AgAlSnSe₄ [I4̄], p-type transport by HSE06 + SOC -> S (900 K, doping 1e+18 cm⁻³) 746 μV/K, S (900 K, doping 1e+19 cm⁻³) 548 μV/K, S (900 K, doping 1e+20 cm⁻³) 356 μV/K, S (900 K, doping 1e+21 cm⁻³) 186 μV/K
Ag₂GeS₃ [Cc], electron transport by r²SCAN + SOC (remark: The undoped crystal's own electrons and holes change the coefficient by 10 μV/K or more up to 10¹⁸ per cm³ at 900 K, and the second set's often at heavier doping and lower temperature too. Those values hang on the gap, and on giving electrons and holes the same relaxation time. r2SCAN usually makes a gap too narrow. HSE06 gives these bands a gap of 1.54 eV) -> S (900 K, doping 1e+18 cm⁻³) -401 μV/K, S (900 K, doping 1e+19 cm⁻³) -236 μV/K, S (900 K, doping 1e+20 cm⁻³) -96 μV/K
iodine oxide trifluoride (IOF₃) [P2₁2₁2₁], electron transport by r²SCAN + SOC -> S (900 K, doping 1e+18 cm⁻³) -628 μV/K, S (900 K, doping 1e+19 cm⁻³) -430 μV/K, S (900 K, doping 1e+20 cm⁻³) -239 μV/K, S (900 K, doping 1e+21 cm⁻³) -86 μV/K
MgSnAsP [I2₁2₁2₁], p-type transport by HSE06 + SOC -> S (900 K, doping 1e+18 cm⁻³) 691 μV/K, S (900 K, doping 1e+19 cm⁻³) 494 μV/K, S (900 K, doping 1e+20 cm⁻³) 302 μV/K, S (900 K, doping 1e+21 cm⁻³) 138 μV/K
beta-zinc diphosphate [C2/m], electron transport by HSE06 + SOC -> S (900 K, doping 1e+18 cm⁻³) -529 μV/K, S (900 K, doping 1e+19 cm⁻³) -332 μV/K, S (900 K, doping 1e+20 cm⁻³) -151 μV/K
HZO (HfZrO₄) [P2₁], p-type transport by r²SCAN + SOC -> S (900 K, doping 1e+18 cm⁻³) 831 μV/K, S (900 K, doping 1e+19 cm⁻³) 633 μV/K, S (900 K, doping 1e+20 cm⁻³) 436 μV/K, S (900 K, doping 1e+21 cm⁻³) 246 μV/K
epsilon-tantalum mononitride [P6̄2m], p-type transport by HSE06 + SOC -> S (900 K, doping 1e+18 cm⁻³) -2 μV/K, S (900 K, doping 1e+19 cm⁻³) -2 μV/K, S (900 K, doping 1e+20 cm⁻³) -2 μV/K, S (900 K, doping 1e+21 cm⁻³) 0 μV/K
Nd₂HgO₄ [C2/m], electron transport by r²SCAN + SOC -> S (900 K, doping 1e+18 cm⁻³) -662 μV/K, S (900 K, doping 1e+19 cm⁻³) -464 μV/K, S (900 K, doping 1e+20 cm⁻³) -268 μV/K, S (900 K, doping 1e+21 cm⁻³) -81 μV/K
BS₂F₃ [C2/c], electron transport by r²SCAN + SOC -> S (900 K, doping 1e+18 cm⁻³) -795 μV/K, S (900 K, doping 1e+19 cm⁻³) -596 μV/K, S (900 K, doping 1e+20 cm⁻³) -398 μV/K, S (900 K, doping 1e+21 cm⁻³) -201 μV/K
LiYGa₄ [P6̄m2], electron transport by r²SCAN + SOC (remark: The undoped crystal's own electrons and holes change the coefficient by 10 μV/K or more up to 10²⁰ per cm³ at 300 K, up to 10²¹ at 600 K and up to 10²¹ at 900 K, and the second set's often at heavier doping and lower temperature too. Those values hang on the overlap, and on giving electrons and holes the same relaxation time. r2SCAN can close a real gap. HSE06 gives these bands no gap) -> S (900 K, doping 1e+18 cm⁻³) -34 μV/K, S (900 K, doping 1e+19 cm⁻³) -35 μV/K, S (900 K, doping 1e+20 cm⁻³) -42 μV/K, S (900 K, doping 1e+21 cm⁻³) -71 μV/K
Li3YBi2 [P-3m1], holes by r²SCAN + SOC (remark: The undoped crystal's own electrons and holes change the coefficient by 10 μV/K or more up to 10²⁰ per cm³ at 300 K, up to 10²⁰ at 600 K and up to 10²⁰ at 900 K, and the second set's often at heavier doping and lower temperature too. Those values, of which some even have their sign reversed, hang on the overlap, and on giving electrons and holes the same relaxation time. r2SCAN can close a real gap. HSE06 gives these bands no gap) -> S (900 K, doping 1e+18 cm⁻³) -24 μV/K, S (900 K, doping 1e+19 cm⁻³) -22 μV/K, S (900 K, doping 1e+20 cm⁻³) -5 μV/K, S (900 K, doping 1e+21 cm⁻³) 44 μV/K
MgHgZn₂Se₄ [I4̄2m], electron transport by r²SCAN + SOC -> S (900 K, doping 1e+18 cm⁻³) -389 μV/K, S (900 K, doping 1e+19 cm⁻³) -202 μV/K, S (900 K, doping 1e+20 cm⁻³) -71 μV/K
Sr₂ScAlS₅ [Cmc2₁], electron transport by r²SCAN + SOC -> S (900 K, doping 1e+18 cm⁻³) -614 μV/K, S (900 K, doping 1e+19 cm⁻³) -416 μV/K, S (900 K, doping 1e+20 cm⁻³) -222 μV/K, S (900 K, doping 1e+21 cm⁻³) -55 μV/K
Ba₃Ta₂O₈ [R3̄m], p-type transport by r²SCAN + SOC (remark: The holes are so heavy that they may hop rather than move in bands, which the calculation assumes) -> S (900 K, doping 1e+18 cm⁻³) 869 μV/K, S (900 K, doping 1e+19 cm⁻³) 671 μV/K, S (900 K, doping 1e+20 cm⁻³) 473 μV/K, S (900 K, doping 1e+21 cm⁻³) 274 μV/K
Be₂TeSe [I4̄2d], p-type transport by HSE06 + SOC -> S (900 K, doping 1e+18 cm⁻³) 636 μV/K, S (900 K, doping 1e+19 cm⁻³) 439 μV/K, S (900 K, doping 1e+20 cm⁻³) 250 μV/K, S (900 K, doping 1e+21 cm⁻³) 102 μV/K
Mg2ScSbO6 [R3], electrons by HSE06 + SOC -> S (900 K, doping 1e+18 cm⁻³) -562 μV/K, S (900 K, doping 1e+19 cm⁻³) -366 μV/K, S (900 K, doping 1e+20 cm⁻³) -190 μV/K, S (900 K, doping 1e+21 cm⁻³) -106 μV/K